{"compound": "Cr2Si2O7", "space_group": "P-31m", "method": "r2SCAN+U", "density ρ [g/cc]": 3.44, "energy relative to competing phases [meV per atom]": 33}
{"compound": "NaGaH4 (sodium tetrahydridogallate)", "space_group": "P6_222", "method": "r²SCAN", "net spin moment [μ_B/atom]": 0.00}
{"compound": "Sr4MnO5", "space_group": "Cmcm", "method": "r²SCAN", "maximum on-site magnetic moment [μB]": 2.99, "spontaneous magnetization [T]": 0.00, "spin polarization ratio at the Fermi energy (absolute value) [%]": 0.0, "energetic preference for ferromagnetism over the lowest-lying alternative ordering [meV per magnetic atom]": -36}
{"compound": "RbMnF4", "space_group": "P2_1/c", "method": "r2SCAN+U", "density ρ [g/cc]": 3.91, "energy relative to competing phases [meV per atom]": -23}